Calculated properties

[RPBE on r2SCAN geometries] Ru2Al3 (I4/mmm, #139), Y solute, chemical potentials bounded by the elemental phases or spontaneous vacancy formation, competing compounds not considered (remark: the same calculation in r2SCAN missed its lab check; this route is in doubt): Q (V_Ru mechanism, equilibrium, Ru-rich, from the most stable site) = 6.88 eV, activation energy for Al-vacancy-mediated diffusion at equilibrium under Ru-rich conditions, referenced to the most stable site = 3.01 eV, activation energy for Ru-vacancy-mediated diffusion at equilibrium under Al-rich conditions, referenced to the most stable site = 2.89 eV, Q (V_Al mechanism, equilibrium, Al-rich, from the most stable site) = 4.63 eV
[DFT (r2SCAN)] RuSi (Pm-3m, #221), Sc solute, chemical potentials bounded by the elemental phases or spontaneous vacancy formation, competing compounds not considered (remark: this method missed its lab check; may not be converged with the cell's size; this route is in doubt): Q (V_Ru mechanism, equilibrium, Ru-rich, from the most stable site) = 6.61 eV, activation energy for Ru-vacancy-mediated diffusion at equilibrium under Si-rich conditions, referenced to the most stable site = 5.80 eV